DFT results

transition-state theory on optB88-vdW//r²SCAN+rVV10 (no better than guessing on published processes) predicts that the initial uptake of tricarbonyl(trimethylenemethane)ruthenium after the inhibitor benzaldehyde (100 Pa; a full layer wherever it stays) on bare Ru(0001) versus amorphous SiO2 with 4.1 OH per nm² (precursor at 10 Pa) (remark: r2SCAN+rVV10 missed its lab check on sticking probabilities; first steps on ideal surfaces, not a film's selectivity; one patch of a glass that a learned potential made; the reference surface relaxed to a lower form; the slab has a lower form; this approach missed its lab check on selectivity; uptake on Ru(0001) may be too high) has a log10 of the uptake rate on Ru(0001) over that on SiO2 (150 °C) of -10.8.